Computed values

AlN with dual cation substitution by Ca (8.33%) and Hf (8.33%) in the layered-hexagonal (h-BN-type) phase, layers held planar, epitaxially strained to the (0001) plane of the wurtzite phase at -2% biaxial strain, single Al40Ca4Hf4N48 SQS; DFT-LDA (remark: not checked against measurements); energy relative to the wurtzite film 480.8 meV per formula unit
AlN with dual cation substitution by Mg (16.7%) and Ti (16.7%) in the layered-hexagonal (h-BN-type) phase, layers held planar, epitaxially strained to the (0001) plane of the wurtzite phase at +1% biaxial strain, single Al32Mg8Ti8N48 SQS; r²SCAN (remark: not checked against measurements); energy relative to the wurtzite film 194.8 meV per formula unit